First-principles data

BaSr2Ti3O9 (P-3m1), +2.4% biaxial strain in the (0001) plane, other dimensions held
functional: DFT-r2SCAN
mean distance to the nearest neighbour: 2.160 Å
shortest distance from Ba to its first shell of neighbours: 2.836 Å
longest distance from Ba to its first shell of neighbours: 2.855 Å

Co5Ni4 (I4/mmm), +0.75% shear strain between [001] and [110]
functional: DFT-PBEsol
mean distance to the nearest neighbour: 2.432 Å
shortest distance from Ni to its first shell of neighbours: 2.432 Å
longest distance from Ni to its first shell of neighbours: 2.469 Å

CaLa3Ni2Si2 (P1), on the lattice of CaLa3Pt2Si2
functional: DFT-r2SCAN
mean distance to the nearest neighbour: 2.617 Å
mean distance from the Ni site to its 2 nearest neighbours: 2.361 Å

Sc5Ge3 (P63/mcm), +3% biaxial strain in the (0001) plane, other dimensions held
functional: DFT-r2SCAN
mean distance to the nearest neighbour: 2.823 Å
shortest distance from Ge to its first shell of neighbours: 2.789 Å
longest distance from Ge to its first shell of neighbours: 3.455 Å